tetragonal Al2 Bi1 La1 O6 (space group P4/nbm) / SevenNet-l3i5 (machine-learned potential) / highest Γ-point phonon frequency of the simulation cell 730.6 cm-1 / relative energy E<sub>rel</sub> (reference: I-42m ordering) -1.603 meV per atom
Li2TaNbO6 (space group C2/c) / MACE-MPA-0 (machine-learned potential) / highest Γ-point phonon frequency of the simulation cell 726.0 cm-1 / relative energy E<sub>rel</sub> (reference: C2 ordering) -0.001 meV per atom
tetragonal Co1 Pt6 Si1 (space group P4/mmm) / SevenNet-0 (machine-learned potential) / highest Γ-point phonon frequency of the simulation cell 225.6 cm-1
tetragonal Al1 Au1 Te2 (space group I4/mcm) / PET-MAD-S 1.6 (machine-learned potential) / highest Γ-point phonon frequency of the simulation cell 354.3 cm-1
tetragonal Cr1 Mo1 O6 (space group P4/n) / PET-MAD-S 1.6 (machine-learned potential) / highest Γ-point phonon frequency of the simulation cell 1016 cm-1
B1 CdO / PBEsol / highest Γ-point phonon frequency of the simulation cell 432.3 cm-1
tetragonal Fe (space group I4/mmm), (001)-plane biaxial strain: +2.4%, cell clamped out of plane / MACE-MPA-0 (machine-learned potential) / highest Γ-point phonon frequency of the simulation cell 105.5 cm-1
ScInAl2N4 (space group Imma), Imma order with 62% unlike pairs / SevenNet-l3i5 (machine-learned potential) / highest Γ-point phonon frequency of the simulation cell 677.4 cm-1 / relative energy E<sub>rel</sub> (reference: P2/m ordering) 48.17 meV per atom
orthorhombic Cu1 Li1 O1 (space group Cmme) / PBE / highest Γ-point phonon frequency of the simulation cell 696.5 cm-1 / hole effective mass (harmonic mean over directions) 0.830 m_e
rhombohedral O1 Zn1 (space group R-3m), in the NiO lattice / PBE / highest Γ-point phonon frequency of the simulation cell 556.0 cm-1
monoclinic In2 S1 Te1 (space group P2<sub>1</sub>/m) / PET-OMat-S (machine-learned potential) (remark: doubtful) / highest Γ-point phonon frequency of the simulation cell 285.0 cm-1 / relative energy E<sub>rel</sub> (reference: Fmmm ordering) -2.175 meV per atom
orthorhombic Cd1 Pb3 Te4 (space group Imma) / PET-OMat-S (machine-learned potential) / highest Γ-point phonon frequency of the simulation cell 115.2 cm-1 / relative energy E<sub>rel</sub> (reference: P4/mmm ordering) -5.608 meV per atom
SnS (space group Imm2), -2.4% biaxial strain in the (010) plane / rev-vdW-DF2 / highest Γ-point phonon frequency of the simulation cell 103.3 cm-1 / E(ε) − E(0) 14.52 meV per atom / average of the two in-plane principal stresses (tension taken as positive) -4.163 GPa
cubic perovskite BaTiO<sub>3</sub> / MACE-MPA-0 (machine-learned potential) / highest Γ-point phonon frequency of the simulation cell 716.2 cm-1
orthorhombic Ag1 Ga1 S2 (space group Pmn2<sub>1</sub>), in the InGaS<sub>2</sub> lattice / PET-MAD-S 1.6 (machine-learned potential) / highest Γ-point phonon frequency of the simulation cell 436.1 cm-1
orthorhombic Al1 Nb1 O6 Pb2 (space group Amm2), Amm2 configuration, 67% heteroatomic pairs / SevenNet-0+D3(BJ) (machine-learned potential) / highest Γ-point phonon frequency of the simulation cell 848.8 cm-1 / relative energy E<sub>rel</sub> (reference: Pmm2 ordering) 19.55 meV per atom
orthorhombic O5 Sn1 W1 (space group Pmn2<sub>1</sub>) / SevenNet-l3i5 (machine-learned potential) / highest Γ-point phonon frequency of the simulation cell 918.4 cm-1
tetragonal O6 Sn1 Sr2 Zr1 (space group P4/mbm) / MACE-MPA-0 (machine-learned potential) / highest Γ-point phonon frequency of the simulation cell 755.9 cm-1 / relative energy E<sub>rel</sub> (reference: I4/m ordering) 13.97 meV per atom
tetragonal Ge1 Pt1 S1 Se1 (space group P4mm) / MACE-MPA-0 (machine-learned potential) / highest Γ-point phonon frequency of the simulation cell 306.5 cm-1
rhombohedral FeF<sub>3</sub>, biaxial ε<sub>∥</sub> = -1.5%, (0001) plane / PET-OMat-S (machine-learned potential) / highest Γ-point phonon frequency of the simulation cell 617.5 cm-1 / E(ε) − E(0) 0.744 meV per atom / average of the two in-plane principal stresses (tension taken as positive) -0.554 GPa
orthorhombic Au1 In1 S1 (space group Cmme) / PET-MAD-S 1.6 (machine-learned potential) / highest Γ-point phonon frequency of the simulation cell 345.2 cm-1
tetragonal O1 Pb1 (space group P4/nmm), in the SnO lattice / LDA / highest Γ-point phonon frequency of the simulation cell 507.2 cm-1
trigonal Cr2 Ni1 O3 (space group P-3m1) / PET-OMat-S (machine-learned potential) / highest Γ-point phonon frequency of the simulation cell 474.4 cm-1
tetragonal Mg1 O1 (space group P4/mmm) / optB88-vdW / highest Γ-point phonon frequency of the simulation cell 635.3 cm-1
tetragonal Au6 Co1 Si1 (space group P4/mmm) / SevenNet-0 (machine-learned potential) (remark: doubtful: it relaxed to a cell whose proportions differ from the given one's by over 8%) / highest Γ-point phonon frequency of the simulation cell 194.0 cm-1
BiSbTe4 (space group C2/m) / PET-MAD-S 1.6 (machine-learned potential) / highest Γ-point phonon frequency of the simulation cell 140.5 cm-1
Sr2HfZrO6 (space group P4/mcc) / MACE-MPA-0 (machine-learned potential) / highest Γ-point phonon frequency of the simulation cell 778.6 cm-1 / relative energy E<sub>rel</sub> (reference: I4/m ordering) 0.416 meV per atom
cubic perovskite CsMgF<sub>3</sub> / PBEsol / highest Γ-point phonon frequency of the simulation cell 390.2 cm-1
tetragonal F4 K1 Mn1 Na1 (space group I4mm) / SevenNet-l3i5 (machine-learned potential) / highest Γ-point phonon frequency of the simulation cell 470.3 cm-1
rhombohedral H1 O3 Ta1 (space group R-3c) / r2SCAN / highest Γ-point phonon frequency of the simulation cell 1307 cm-1
trigonal C2 Si1 Zr1 (space group P3m1), P3m1 configuration, 38% heteroatomic pairs / PET-OMat-S (machine-learned potential) / highest Γ-point phonon frequency of the simulation cell 826.0 cm-1 / relative energy E<sub>rel</sub> (reference: P63mc ordering) -56.43 meV per atom
orthorhombic Al2 Ca1 Hf1 O6 (space group Pmma), Pmma configuration, 67% heteroatomic pairs / SevenNet-0 (machine-learned potential) / highest Γ-point phonon frequency of the simulation cell 746.4 cm-1 / relative energy E<sub>rel</sub> (reference: Imm2 ordering) 13.18 meV per atom